Computed values

Calculations on GaRa$_3$N$_3$ (P6$_3$/m, #176) with r2SCAN yield a mean atomic volume of 25.2 A^3/atom.
With r2SCAN+rVV10, we obtain for AuSrBaP (F-43m, #216) a mean atomic volume of 28.1 A^3/atom.
With r2SCAN, we obtain for Li$_2$SiS$_3$ (Cmc2$_1$, #36) a theoretical density of 1.95 g/cm^3, a formation energy with respect to competing phases of -9 meV per atom and a cohesion energy of 3.99 eV per atom. When it is measured, the density is 1.97 g/cm³ (equilibrium orthorhombic, calculated from lattice parameters).
With HSE06, we obtain for AlGaF$_6$ (R-3, #148) (temperature: 300) a BTE-predicted c-direction phonon thermal conductivity κ$_{ph}$ at 300 K in HSE06 of 10.34 W/m-K.
With r2SCAN, we obtain for LaBaTlSi$_3$O$_9$ (P-1, #2) a magnetization M of 0.00 Bohr magnetons per atom.
Calculations on Hg$_3$CuPd$_5$ (I4mm, #107) with r2SCAN yield an incompressibility of 143 GPa.
Calculations on CaSnN2 (R-3m) (temperature: 300) with r2SCAN+rVV10 yield a c-axis phonon thermal conductivity κ$_{ph}$ at T = 300 K (Boltzmann transport equation, r²SCAN meta-GGA) of 13.38 W/m-K and a κ$_L$ enhancement of the isotopically pure crystal over natural abundance at 300 K in r2SCAN with van der Waals interactions of 4.9 %.
With r2SCAN, we obtain for FeTiN2 (R-3m) a largest site-resolved magnetic moment of 3.50 μB, a volume magnetization μ$_{0M}$ of 0.00 T, a spin polarization ratio at the Fermi energy (absolute value) of 0.00 % and an energy gain of the FM state over the most stable alternative spin configuration of -38 meV per magnetic atom.